A 2D sheet of rhombohedral S1 Sb2 Se1 Te1 (space group R3m, No. 160) (3 layers thick) was studied in r²SCAN+D3(BJ) (remark: doubtful), where its electron affinity equals 3.98 eV. Within PBE0@PBE, the (100) surface of GaAlN2 (space group P-4m2) (4.7 Å film) is found to have an electron affinity of 3.29 eV.